Within MACE-MPA-0 (machine-learned potential), a neutral vacant Sn site (Va(Sn)) in La5Sn3 [P63/mcm] (32-atom supercell, La-rich conditions) is found to have an E_f of 0.86 eV. A neutral Sn vacancy (10-fold site) in Pt2Sn3 [P63/mmc] (30-atom cell, Pt-rich) was studied in MACE-MPA-0 (machine-learned potential), where its E_f equals 0.38 eV. A neutral Si-on-Ge antisite (Si(Ge)) (4-fold site) in ordered Ge2.5Si0.5N4 [F-43m] (28 atoms per supercell, pure elements as reference) was studied in GGA-PBE, where its E_f equals -1.85 eV. A neutral vacant Ge site (Va(Ge)) in ordered Sn0.5Ge0.5O2 [Cmmm] (24 atoms per supercell, pure elements as reference) was studied in r2SCAN+D3(BJ)-ATM, where its E_f equals 12.51 eV. Within MACE-MPA-0+D3(BJ) (machine-learned potential), a neutral vacant Ga site (Va(Ga)) (site 2 of 4) in ordered GaTe0.75Se0.25 [P3m1] (32 atoms per supercell, pure elements as reference) (remark: doubtful) is found to have an E_f of 1.77 eV. A neutral vacant As site (Va(As)) in tetragonal diiron arsenide (24-atom supercell, As-rich conditions) was studied in MACE-MPA-0 (machine-learned potential), where its E_f equals 1.74 eV. Within MACE-MPA-0 (machine-learned potential), neutral C at an interstitial site (C(i)) in osmium (Os) [P63/mmc] (36 atoms per supercell, pure elements as reference) is found to have an E_f of 2.92 eV. Within MACE-MPA-0 (machine-learned potential), a neutral N-on-P antisite (N(P)) in Ga4PN3 [P-43m] (64 atoms per supercell, pure elements as reference) is found to have an E_f of -1.36 eV. A neutral vacant Zr site (Va(Zr)) in Zr2AlN MAX phase (32 atoms per supercell, pure elements as reference) was studied in r²SCAN (remark: doubtful: it includes the strain energy of another functional's geometry), where its E_f equals 3.62 eV. Within revPBE, a neutral vacant F site (Va(F)) in cesium hexafluorohafnate (Cs2HfF6) [P-3] (27 atoms per supercell, pure elements as reference) (remark: doubtful: it includes the strain energy of another functional's geometry) is found to have an E_f of 6.25 eV. Within MACE-MPA-0 (machine-learned potential), a neutral vacant Ta site (Va(Ta)) in α-tantalum hemicarbide [P-3m1] (27-atom supercell, Ta-rich conditions) is found to have an E_f of 4.40 eV. Within GGA-PBE, a neutral vacant O site (Va(O)) (site 2 of 4) in Na2MgSiO4 [Pc] (32 atoms per supercell, pure elements as reference) is found to have an E_f of 5.91 eV.